Computed values

Crystal  Symmetry  Case  Functional  Remark  Result
ScSbSe<sub>3</sub>  P2<sub>1</sub>/m, monoclinic  tin at the antimony position (Sn<sub>Sb</sub>), at the chemical potential limit most favorable to the defect  r2SCAN+rVV10 with HSE06 band edges  -  formation energy (charge 0, Fermi level at VBM) 0.35 eV; formation energy (charge -1, Fermi level at VBM) 0.38 eV
Al<sub>3</sub>BC<sub>3</sub>  P6<sub>3</sub>cm, hexagonal  hydrogen in an interstitial position (H<sub>i</sub>), at the chemical potential limit most favorable to the defect  r2SCAN with HSE06 band edges  further charges may be stable  formation energy (charge +1, Fermi level at VBM) 0.41 eV; formation energy (charge -1, Fermi level at VBM) 3.21 eV; formation energy (charge -2, Fermi level at VBM) 6.26 eV; formation energy (charge -3, Fermi level at VBM) 8.98 eV
Li<sub>4</sub>SeO<sub>5</sub>  C2/c, monoclinic  chlorine at the oxygen position (Cl<sub>O</sub>), 8f (0.18, 0.33, 0.66), growth conditions giving the lowest defect formation energy  r2SCAN with HSE06 band edges  -  formation energy (charge +1, Fermi level at VBM) 0.25 eV; formation energy (charge 0, Fermi level at VBM) 3.19 eV; formation energy (charge -1, Fermi level at VBM) 6.71 eV
HgPbP<sub>14</sub>  Pnma, orthorhombic  oxygen at the phosphorus position (O<sub>P</sub>), 8d (0.14, 0.05, 0.14), at the defect's most favourable chemical potentials  r2SCAN with HSE06 band edges  -  formation energy (charge +1, Fermi level at VBM) 0.51 eV; formation energy (charge 0, Fermi level at VBM) 2.43 eV; formation energy (charge -1, Fermi level at VBM) 3.48 eV